Computed values

When the (100) surface plane of tetragonal Ti<sub>8</sub>In intermetallic in I4/mmm (17.7 Å thick film) is calculated with hybrid DFT (HSE06), the near-Fermi-level density of states (DOS, window half-width ≈ 0.2 eV) is 0.817 states/eV per atom.
We ran DFT (r2SCAN) on a neutral Sb interstitial in USb2 in P4/nmm (24-atom cell, U-rich) (remark: doubtful: it includes the strain energy of another functional's geometry) and found that its defect formation energy is 1.2 eV.